We ran DD-RSH-CAM on a cobalt-on-germanium substitution in alpha-quartz germanium dioxide (P3121) (remark: this charge state isn't settled) and found that its distance from the Co atom to its nearest neighbour, O (charge -1) is 1.82 Å, its displacement of the Co atom from the lattice site (charge -1) is 0.06 Å, its distance from the Co atom to its nearest neighbour, O (charge -2) is 1.93 Å and its displacement of the Co atom from the lattice site (charge -2) is 0.13 Å.